{"formula": "trigonal Cd5ZnTe6", "sg": "P31m", "case": "(10-10) surface, 20.4 Å thick film", "xc": "GGA-PBEsol", "ionization energy [eV]": 5.19}
{"formula": "K2HgCl4", "sg": "C2/m", "case": "(010) surface, 10.4 Å film", "xc": "WC", "ionization energy [eV]": 7.10}
{"formula": "tetragonal Pb5SSe2Te2", "sg": "I4mm", "case": "(100) surface, 9.3 Å thick film", "xc": "r2SCAN meta-GGA", "ionization energy [eV]": 4.62}
{"formula": "Cd2Hg3S3Se2", "sg": "Imm2", "case": "(010) surface, 4.2 Å film", "xc": "GGA-PBEsol", "ionization energy [eV]": 5.52}
{"formula": "trigonal Ca2MgO3", "sg": "P-3m1", "case": "(11-20) surface, 4.9 Å thick film", "xc": "HSE06 hybrid DFT", "ionization energy [eV]": 4.41}
{"formula": "monoclinic PbGe2Br6", "sg": "C2/m", "case": "atomically thin sheet, 2-layer", "xc": "r2SCAN meta-GGA", "ionization energy [eV]": 6.77}
{"formula": "tetragonal CsAgCl2", "case": "(100) surface, 12.4 Å thick film", "xc": "HSEsol", "ionization energy [eV]": 6.12}
{"formula": "rhombohedral Cr2HfVN4", "sg": "R3m", "case": "(11-20) surface, 6.0 Å thick film", "xc": "r2SCAN meta-GGA", "remark": "doubtful", "ionization energy [eV]": 3.90}
{"formula": "Mg3S2Se", "sg": "Immm", "case": "(100) surface, 3.7 Å film", "xc": "HSE06 hybrid DFT", "ionization energy [eV]": 6.10}
{"formula": "trigonal ZrPd2O6", "sg": "P-31m", "case": "(11-20) surface, 5.1 Å thick film", "xc": "HISS", "ionization energy [eV]": 8.56}
{"formula": "monoclinic AcLaS4", "sg": "Cm", "case": "(010) surface, 5.2 Å thick film", "xc": "HSE06 hybrid DFT", "ionization energy [eV]": 5.64}
{"formula": "tetragonal ZnAs2", "sg": "P4_32_12", "case": "(001) surface, 9.7 Å thick film", "xc": "PBEsol+U", "ionization energy [eV]": 4.76}